Simulation summary

Formula & Symmetry & Theory & Remark & Effective mass of electrons [m₀] \\
\hline
Al4GeSiO10 & Amm2 & r2SCAN+D3(BJ) & - & 0.60 \\
BaCaBiPO6 & R3 & GGA-PBEsol & doubtful: two programs disagree under PBEsol & 0.76 \\
Al3PAs2 & I-4m2 & HSE & doubtful & 0.32 \\
RbKAuSb & Ama2 & r2SCAN-L & - & 0.44 \\
YBr2Cl & P1 & HLE17 & doubtful & 3.31 \\
ZrPt3S8 & P-3m1 & r2SCAN+rVV10 & - & 0.63 \\
Mg2HgZnSeTe3 & Cm & LDA & - & 0.05 \\
chalcopyrite ZnGeN2 & - & TASK & - & 0.20 \\
Li2Mg2SbBi & P4mm & TASK & - & 0.57 \\
YGaN2 & P-4m2 & GLLB-SC & - & 0.24 \\
BaAgPO4 & I-4 & GGA-PBEsol & - & 0.56 \\
In3GaAlAs2Sb3 & Cm & r²SCAN & doubtful: the gap is so narrow that the bands may be inverted & 0.03 \\
Ba4N2FCl & R-3m & r²SCAN & - & 0.60 \\
Sn2TeSe5S & Cm & r2SCAN+D3(BJ) & - & 0.43 \\
Ba2PtH4 & I4/mmm & BLYP+D3(BJ)-ATM & - & 0.52 \\
HgPb3STe3 & R3m & r2SCAN+rVV10 & - & 0.42 \\